Calculated properties

Mo1 S8 Sn3 in #166 | DFT (LDA) | DOS within ~0.4 eV of EF 0.451 states/eV per atom
B2 Nb1 Sc1 (100) in #31, d_slab = 4.7 Å | DFT-PBE | DOS within ~0.2 eV of EF 0.531 states/eV per atom